First-principles data

compound & case & method & remark & change in transition-state energy from the clean surface, with both energies relative to the gas [eV] \\
\hline
the reaction HCHO* → HCO* + H* on Ru(0001) precovered with 1.3 hfac per nm² & 1.59 nm² cell, hfac: hexafluoroacetylacetonate & rev-vdW-DF2 & this method missed its lab check on clean surfaces' barriers; the clean surface's cell may differ in width & -0.06 \\